{"formula": "Pt₃RhGe₄", "sg": "Pm", "xc": "DFT (r2SCAN)", "mean imaginary dielectric constant ε₂ due to interband transitions at wavelengths of 800 to 2500 nm": 17}
{"formula": "Cd₂MgCs₂Se₄", "sg": "C2/m", "xc": "r2SCAN+rVV10", "computed lowest direct bandgap [eV]": 2.17}
{"formula": "Rb2MoO2F4", "sg": "Ama2", "xc": "DFT (r2SCAN)", "average volume per atom [Å³ per atom]": 16.7}
{"formula": "LuNi2Si2", "sg": "I4/mmm", "xc": "DFT (r2SCAN)", "shortest Ni–Si bond length [Å]": 2.27, "shortest Lu–Si bond length [Å]": 2.99}
{"formula": "Sn₂Rh₃Sr", "sg": "P6/mmm", "xc": "DFT (r2SCAN)", "rhodium 4d occupation number per atom": 8.6, "rhodium 4d band centre (filled states only, Fermi level at zero) [eV]": -2.07, "tin 5s occupation number per atom": 1.4, "tin 5s band centre (filled states only, Fermi level at zero) [eV]": -8.06, "tin 5p occupation number per atom": 2.7, "tin 5p band centre (filled states only, Fermi level at zero) [eV]": -3.36}
{"formula": "Y₄Ra₃O₉", "sg": "R32", "xc": "DFT (r2SCAN)", "hole eff. mass (ab plane) [m0]": 4.5, "hole effective mass along [001] [m0]": 3.9}
{"formula": "CoFe₃", "sg": "Pmma", "xc": "DFT (r2SCAN)", "Co–Co nearest-neighbor distance [Å]": 2.43, "shortest Fe–Co bond length [Å]": 2.45, "Fe–Fe nearest-neighbor distance [Å]": 2.46}
{"formula": "IrMnBaP₂", "sg": "I-4m2", "xc": "DFT (r2SCAN)", "phosphorus 3p occupation number per atom": 4.0, "phosphorus 3p band centre (filled states only, Fermi level at zero) [eV]": -4.15}
{"formula": "NH₄V₃O₈", "sg": "P2₁/m", "xc": "r2SCAN+rVV10 shifted to the HSE06 gap", "direct absorption edge (α = 1 μm⁻¹) [eV]": 3.61, "computed absorption onset relative to the band gap [eV]": 0.16, "direct absorption edge (α = 10 μm⁻¹) [eV]": 3.72, "linear absorption coefficient (direct transitions, 589 nm) [per μm]": 0.00, "ideal PCE at 0.5 μm absorber thickness (direct transitions only) [%]": 0.8}
{"formula": "KCu2Cl4", "sg": "Fddd", "xc": "r2SCAN+U+rVV10", "mean atoms-in-molecules (AIM) charge on K [e]": 0.86, "mean atoms-in-molecules (AIM) charge on Cu [e]": 0.82, "mean atoms-in-molecules (AIM) charge on Cl [e]": -0.63}
{"formula": "Tl₂ZrP₂O₈", "sg": "P-3", "xc": "DFT (r2SCAN)", "electron effective mass for density of states calculations [m0]": 2.2, "Nc at 300 K [cm^-3]": 8.1e+19, "ΔE to next CB [eV]": 0.69, "hole mass [m0]": 4.9, "hole DOS effective mass [m0]": 12, "300 K effective density of valence-band states NV [cm^-3]": 1.1e+21}
{"formula": "Na2Ag3Cd", "sg": "R-3m", "xc": "DFT (r2SCAN)", "Ag-4d N(EF) per eV per Ag atom": 0.033, "Cd-4d N(EF) per eV per Cd atom": 0.005}
{"formula": "BiAs₃", "sg": "R-3m", "xc": "r2SCAN+rVV10", "density of states at the Fermi level [per eV per atom]": 0.12}
{"formula": "Am₂O₂I", "sg": "C2/m", "xc": "DFT (r2SCAN)", "bulk modulus K [GPa]": 51}
{"formula": "Bi₂VTi₈", "sg": "C2/m", "xc": "DFT (r2SCAN)", "elastic constant C44 [GPa]": 51.8, "elastic constant C55 [GPa]": 37.6, "elastic constant C66 [GPa]": 49.2, "elastic constant C15 [GPa]": 2.7, "elastic constant C25 [GPa]": 7.9, "elastic constant C35 [GPa]": 1.5}
{"formula": "VTiMnSe₄", "sg": "Cm", "xc": "DFT (r2SCAN)", "elastic constant C44 [GPa]": 44.7, "elastic constant C55 [GPa]": 37.8, "elastic constant C66 [GPa]": 25.5, "elastic constant C15 [GPa]": -5.9, "elastic constant C25 [GPa]": 3.3, "elastic constant C35 [GPa]": -1.8}